First-principles data

Task: estimate the rev-vdW-DF2 result for the HF adsorbate on the Si/Ti-terminated Ti₅Si₃(0001) facet (remark: this method missed its lab check; the program warned about an electronic state).
Answer: adsorption energy (negative if bound) -0.55 eV

Task: estimate the RPBE-D3//r²SCAN+rVV10 result for CF₂ adsorbed on hydroxylated m-HfO₂(1̄11), 2.3 terminal + 2.3 bridging OH nm⁻² (coverage 0.76 per nm², intact) (remark: not checked against measurements; at best metastable, as a reacted form is lower in r2SCAN+rVV10; a bond of the surface opens).
Answer: adsorption energy (negative if bound) -1.11 eV

Q: What does RPBE-D3//r²SCAN+rVV10 give for SiCl₂ on hydroxylated α-cristobalite SiO₂(101) with 4.9 Q3 silanols per nm² (coverage 0.61 per nm², intact) (remark: the same calculation in r2SCAN+rVV10 missed its lab check; at best metastable, as a reacted form is lower in r2SCAN+rVV10)?
A: The adsorption energy (negative if bound) is -0.63 eV.

Task: estimate the ωB97M-V//r²SCAN+rVV10 result for SiH₂Cl₂ on Si(100)-(2×1) with each dimer atom capped by a single Cl (coverage 0.85 per nm², intact) (remark: not checked against measurements).
Answer: adsorption energy (negative if bound) -0.28 eV

Task: estimate the rev-vdW-DF2 result for surface-bound CO₂ on silicon-terminated TaSi₂(101̄2) (remark: this method missed its lab check; the surface itself rearranges; some starts fell apart, so it may be short-lived).
Answer: adsorption energy (negative if bound) -0.66 eV and formation energy (against H2O(g), CH4(g) and H2(g)) 1.33 eV

Task: estimate the ωB97M-V//r²SCAN+rVV10 result for adsorbed HCl on a-Si₂N₂O with coverages of 1.7 nm⁻² NH₂, 3.4 nm⁻² OH and 3.4 nm⁻² NH (coverage 0.85 per nm², intact) (remark: not checked against measurements; one small patch, and a learned potential made the glass; the surface is metastable, as it has a lower form; at best metastable, as a reacted form is lower in r2SCAN+rVV10).
Answer: adsorption energy (negative if bound) -0.45 eV

Task: estimate the RPBE-D3//r²SCAN+rVV10 result for HfCl4 adsorbed on GaAs(100)-(2×2), ending in As-S pairs (coverage 0.78 per nm², intact) (remark: not checked against measurements).
Answer: adsorption energy (negative if bound) -0.83 eV

Task: estimate the r²SCAN+rVV10//rev-vdW-DF2 result for the SiCl₂ adsorbate on Cu(111) (remark: the same calculation in rev-vdW-DF2 missed its lab check).
Answer: adsorption energy (negative if bound) -2.37 eV and formation energy (against HCl(g), SiH4(g) and H2(g)) -2.28 eV

Q: What does r²SCAN+rVV10//rev-vdW-DF2 give for SiCl4 adsorbed on W(110) (remark: the same calculation in rev-vdW-DF2 missed its lab check)?
A: The adsorption energy (negative if bound) is -0.74 eV and the formation energy (against HCl(g), SiH4(g) and H2(g)) is -4.06 eV.

Q: What does ωB97M-V//r²SCAN+rVV10 give for H2O adsorbed on hydroxylated MgO(111), with 13.1 bridging OH per nm² (coverage 1.09 per nm², intact) (remark: not checked against measurements)?
A: The adsorption energy (negative if bound) is -0.45 eV.

Task: estimate the r²SCAN+rVV10//rev-vdW-DF2 result for NH₃ on C₆H₆-precovered Mo(110) (1.1 C₆H₆/nm²) (1.75 nm² cell) (remark: the same calculation in rev-vdW-DF2 missed its lab check on clean surfaces).
Answer: adsorption energy (negative if bound) -1.11 eV

Task: estimate the r²SCAN+rVV10//rev-vdW-DF2 result for Ru(EtCp)2 adsorbed on Al-terminated RuAl(100) precovered with 14.9 Al per nm² (1.61 nm² cell) (remark: the same calculation in rev-vdW-DF2 missed its lab check on clean surfaces; the layer is metastable).
Answer: adsorption energy (negative if bound) -0.95 eV and change in adsorption energy from the clean surface (positive if weaker) -0.16 eV

Task: estimate the RPBE//rev-vdW-DF2 result for Ru(EtCp)(dmpd) adsorbed on Ru(10-11) (dmpd: 2,4-dimethylpentadienyl) (remark: the same calculation in rev-vdW-DF2 missed its lab check).
Answer: adsorption energy (negative if bound) 0.75 eV and formation energy (against Ru(s), CH4(g) and H2(g)) 16.89 eV

Task: estimate the RPBE//rev-vdW-DF2 result for SiHCl₃ adsorbed on Ni-terminated δ-Ni₂Si(100) (axes b < a < c) (remark: the same calculation in rev-vdW-DF2 missed its lab check; some starts fell apart, so it may be short-lived).
Answer: adsorption energy (negative if bound) -0.62 eV and formation energy (against HCl(g), SiH4(g) and H2(g)) -2.76 eV

Task: estimate the rev-vdW-DF2 result for the HN(CH₃)₂ adsorbate on the N/Ti-terminated TiN(100) facet (remark: this method missed its lab check).
Answer: adsorption energy (negative if bound) -1.03 eV and formation energy (against CH4(g), NH3(g) and H2(g)) 0.86 eV

Task: estimate the RPBE//rev-vdW-DF2 result for SiBr₂Cl₂(ads) on the mixed Si–Ti termination of C54-TiSi₂(131) (unit cell edges a < b < c) (remark: the same calculation in rev-vdW-DF2 missed its lab check; some starts fell apart, so it may be short-lived).
Answer: adsorption energy (negative if bound) 0.18 eV and formation energy (against HCl(g), SiH4(g), HBr(g) and H2(g)) -2.50 eV

Task: estimate the ωB97M-V//r²SCAN+rVV10 result for imidazole adsorbed on β-Si3N4(0001) with 6.0 F and 6.0 NH per nm² (coverage 0.67 per nm², intact) (remark: not checked against measurements).
Answer: adsorption energy (negative if bound) -0.61 eV

Q: What does r²SCAN+rVV10 give for TiCl₄ on H-precovered Co(0001) at one monolayer, H in fcc hollows (coverage 1.19 per nm², intact) (remark: not checked against measurements)?
A: The adsorption energy (negative if bound) is -0.47 eV.

Task: estimate the rev-vdW-DF2 result for the CH₂NH adsorbate on the Co/Si-terminated CoSi(100) facet (remark: this method missed its lab check).
Answer: adsorption energy (negative if bound) -1.98 eV and formation energy (against CH4(g), NH3(g) and H2(g)) 0.42 eV

Q: What does ωB97M-V//r²SCAN+rVV10 give for SiMe3(NMe2) adsorbed on bare rutile TiO2(110) (coverage 0.87 per nm², intact) (remark: not checked against measurements; depends on the slab's thickness)?
A: The adsorption energy (negative if bound) is -1.26 eV.

Q: What does HSE06-D3//r²SCAN+rVV10 give for MeOH adsorbed on Ge(100)-(2×1), with one Cl on each dimer atom (coverage 0.78 per nm², intact) (remark: not checked against measurements)?
A: The adsorption energy (negative if bound) is -0.30 eV.

Task: estimate the HSE06-D3//r²SCAN+rVV10 result for WF₆ on a suspended single layer of WSe₂ (coverage 0.66 per nm², intact) (remark: not checked against measurements; the gap nearly closes, so it's sensitive to the cell and method).
Answer: adsorption energy (negative if bound) -0.47 eV

Task: estimate the r²SCAN+rVV10 result for Ru(EtCp)2 adsorbed on Si0.5Ge0.5(100)-(2×1), with one Cl on each dimer atom (coverage 0.82 per nm², intact) (remark: not checked against measurements; the gap nearly closes, so it's sensitive to the cell and method; one random arrangement of the alloy).
Answer: adsorption energy (negative if bound) -0.70 eV

Q: What does RPBE//rev-vdW-DF2 give for SiH2Cl2 adsorbed on Rh(211) (remark: the same calculation in rev-vdW-DF2 missed its lab check)?
A: The adsorption energy (negative if bound) is 0.12 eV and the formation energy (against HCl(g), SiH4(g) and H2(g)) is -1.30 eV.

Task: estimate the r²SCAN+rVV10//rev-vdW-DF2 result for atomic fluorine adsorbed on iridium (111) with fluorine preadsorbed at 13.6 atoms/nm² (1.03 nm² cell) (remark: the same calculation in rev-vdW-DF2 missed its lab check on clean surfaces).
Answer: adsorption energy (negative if bound) -3.45 eV and change in adsorption energy from the clean surface (positive if weaker) 0.07 eV

Q: What does RPA@PBEsol//r²SCAN+rVV10 give for SiMe3(OMe) adsorbed on hydroxylated monoclinic ZrO2(-111), with 4.5 bridging OH per nm² (coverage 0.75 per nm², intact) (remark: not checked against measurements; a bond of the surface opens)?
A: The adsorption energy (negative if bound) is -0.85 eV.

Task: estimate the RPBE-D3//r²SCAN+rVV10 result for SiI₄/fluorinated α-Al₂O₃(0001) (15.3 bridging F nm⁻²) (coverage 0.73 per nm², intact) (remark: not checked against measurements).
Answer: adsorption energy (negative if bound) -0.48 eV

Task: estimate the r²SCAN+rVV10 result for GaEt3 adsorbed on bare bixbyite Y2O3(111) (coverage 0.52 per nm², intact) (remark: not checked against measurements).
Answer: adsorption energy (negative if bound) -2.51 eV

Q: What does optB88-vdW//rev-vdW-DF2 give for surface-bound SiFI₃ on silicon-terminated Mo₃Si(110) (remark: the same calculation in rev-vdW-DF2 missed its lab check; some starts fell apart, so it may be short-lived)?
A: The adsorption energy (negative if bound) is -2.35 eV and the formation energy (against HF(g), SiH4(g), HI(g) and H2(g)) is -5.63 eV.

Task: estimate the r²SCAN+rVV10//rev-vdW-DF2 result for adsorbed CH₂CHCHCHCCH on Al-terminated θ-CuAl₂(001) (remark: the same calculation in rev-vdW-DF2 missed its lab check).
Answer: adsorption energy (negative if bound) -3.60 eV and formation energy (against CH4(g) and H2(g)) 6.69 eV

Task: estimate the HSE06-D3//r²SCAN+rVV10 result for Zr(NEtMe)4 adsorbed on 4H-SiC(0001), with one OH on each top Si atom (coverage 0.56 per nm², intact) (remark: not checked against measurements; an idealized termination).
Answer: adsorption energy (negative if bound) -0.82 eV

Task: estimate the r²SCAN+rVV10//rev-vdW-DF2 result for SiI3N(C(CH3)(NCH(CH3)2))(CH(CH3)2) adsorbed on Ni/Si-terminated NiSi(111) (remark: the same calculation in rev-vdW-DF2 missed its lab check; a lower, chelated state may have been missed).
Answer: adsorption energy (negative if bound) -0.87 eV and formation energy (against CH4(g), NH3(g), SiH4(g), HI(g) and H2(g)) 4.05 eV